Simulation summary

At the AM05 level, InHBr [C2/m] shows a ⟨ε_∞⟩ of 4.694 and a mean long-wavelength refractive index of 2.167.
According to HLE16, CsAsO₃ [Pmmn] has a ⟨ε_∞⟩ of 2.376 and a mean long-wavelength refractive index of 1.541.
At the PBEsol level, KAgB₂O₄ [Cm] shows a ⟨ε_∞⟩ of 2.686 and a mean long-wavelength refractive index of 1.639.
According to HLE16, Rb₂KTlBr₄ [P2/m] has a ⟨ε_∞⟩ of 2.323 and a mean long-wavelength refractive index of 1.524.